Calculated properties

InGaZnO$_{4}$ in a low-density amorphous state at 5.53 g/cm³, O atom (bonded to 3 In and 1 Zn; 3.86 Å from the defect) at interstitial H (charge +1; as a hydroxyl; nearest metals Zn at 2.4 Å, Ga at 2.5 Å, Ga at 2.5 Å, In at 2.6 Å and In at 3.0 Å)
functional: r2SCAN
remark: such values missed their lab check; a learned potential made the glass
quadrupole coupling C_Q of ¹⁷O: -2.52 MHz
field-gradient asymmetry η: 0.83